Calculated properties

adsorbed WOBr on W(110) by rev-vdW-DF2 → nearest-neighbour distance from adsorbate W to surface W 2.56 angstrom, minimum adsorbate–surface Br–W distance 2.76 angstrom, minimum adsorbate–surface O–W distance 1.99 angstrom, W–Br bond length in the adsorbate 2.54 angstrom, W–O bond length in the adsorbate 1.87 angstrom